According to r²SCAN+rVV10, tetragonal CuLi<sub>2</sub>NaBr<sub>4</sub> (space group I-42m) has a theoretical min. direct gap of 2.65 eV.